Computed values

Compound  Case  Functional  Remark  Distance from the attacked B to the leaving O [Å]  Distance from the attacked B to the molecule's attacking H [Å]  Distance from the molecule's attacking H to the transferred H [Å]  Distance from the leaving O to the transferred H [Å]
amorphous Si30B8O72 (borosilicate glass, 4 B : 15 Si)  reaction B-O + H2 → B-H + H-O of one molecule with one B-O bond, a single B–O bond of 1.37 Å picked for a low-lying TS, where the attacked B has 3 O neighbours and the leaving O has 1 B and 1 Si, inclined at 124° to the bond, in the reacted structure  r2SCAN+rVV10  the glass is a bond-switching model  2.40  1.19  2.54  0.97